Computed values

formula & space group & functional & result \\
\hline
Fe$_2$B$_2$O$_5$ (iron pyroborate) & P$\bar{1}$, no. 2 & r2SCAN+U & magnetization M 0.00 μB per atom \\
hexagonal SnMn$_3$ & - & r²SCAN & heat of formation -0.04 eV/atom \\